When the etch reaction BaF2(s) + 2 Hacac(g) → Ba(acac)2(g) + 2 HF(g) of bulk solid phase of BaF2 (Fm-3m) is calculated with r2SCAN+rVV10, the overall reaction energy per atom removed is 3.59 eV.
We ran r2SCAN with half a core hole on an O atom (neighbours Zn at 1.91 Å (which has 4 O), Zn at 1.98 Å (4 O), In at 2.10 Å (4 O); 1.74 Å from the defect) at an O vacancy (charge +2; the missing O was bonded to 2 In and 2 Zn; nearest metals In at 2.2 Å, Zn at 2.2 Å, Zn at 2.2 Å, In at 2.3 Å and Zn at 3.6 Å) in amorphous In-Ga-Zn oxide (In:Ga:Zn = 5:1:6) (1 eV broadening, energy scale calibrated to ZnO's measured peak) (remark: not checked against measurements; a learned potential made the glass; includes a lasting rearrangement of the glass) and found that its O K-edge absorption intensity at the top of peak 1 of 5 (as a cross section) is 1.09 Mb, its O K-edge XAS intensity at the top of peak 2 of 5 (as a cross section) is 0.90 Mb, its σ_abs at the 3rd of 5 O K-edge peaks is 0.61 Mb, its O K-edge absorption cross section at the 4th of 5 peaks is 0.57 Mb and its O K-edge absorption cross section at the 5th of 5 peaks is 0.57 Mb.
When the etch step (*Ge)SiCl3 + *Ge-Cl → *Ge-*Ge + SiCl4(g) (SiCl4 leaving, with a neighbour's Cl; once the site has reacted with 2 Cl2; Ge in place of three of the site's Si neighbours) on Cl-terminated Si(100)-(2×1), one Cl per dimer atom (1.18 nm² cell) is calculated with HSE06-D3(BJ)//r2SCAN+rVV10 (remark: r2SCAN+rVV10 missed its lab check on desorption; a better way to the gas may need less; includes the strain of a crowded layer; other bonds change too), the E_des of the gaseous product is 0.36 eV.
We ran r2SCAN ΔSCF on r2SCAN+rVV10 geometries on a surface O atom (bonded to H and 2 Al, and to Ga of the adsorbate; donating 2 H bonds to O; level with the adsorbate-free surface's top heavy atom) beside intact adsorbed GaCl on (0001)-oriented α-Al2O3 with its surface hydroxylated to 15.3 bridging OH per nm² (coverage 0.73 per nm²) (remark: its lab check passed, but had no case like this; partly dissociated, with a bond stretched by over 18%) and found that its O 1s core ionization energy (relative to the vacuum level of the surface with no adsorbate, calibrated using one experimental peak) is 535.72 eV, its O 1s core-level shift with respect to the substrate line is 1.48 eV, its initial-state O 1s chemical shift referenced to the substrate signal is 1.11 eV and its final-state term of ΔEB(O 1s) relative to the substrate peak is 0.37 eV.